Calculated properties

MgP2Sn in I-42d | an optimally tuned hybrid (PBE-based) | tuned fraction of short-range exact exchange: 23.6 % | mean-square spread of the Wannier orbital chosen for optimal tuning: 3.00 Å²
CuLaOSe in P4/nmm | an optimally tuned hybrid (PBE-based) | tuned fraction of short-range exact exchange: 28.5 % | mean-square spread of the Wannier orbital chosen for optimal tuning: 2.72 Å²